## alpha-quartz silica (P3_221, No. 154), vacancy–hydrogen defect pair (V_{O}–H_{i}), charge 0, spin 1/2, about C1 symmetry, nucleus: O with 2 Si at 1.61 to 1.62 Å, 1.62 Å from the atom with the most spin
PBEsol on HSE06 geometries results
remark: this charge is never the stable one
¹⁷O A_iso: -64.4 MHz
¹⁷O dipolar hyperfine coupling T (A∥ = a_iso + 2T): -12.6 MHz
¹⁷O NQCC: -4.72 MHz
∫(ρ↑ − ρ↓) dV over the atom's Voronoi cell: 0.083 electrons